Simulation summary

| formula | symmetry | system | functional | result |
|---|---|---|---|---|
| BaNi$_2$Al | P6/mmm, #191 | - | r2SCAN | enthalpy of formation 0.00 eV/atom |
| Pt$_3$Si | I4/mcm, #140 | (211) surface | r2SCAN | surface energy per unit area 1.56 J/m2 |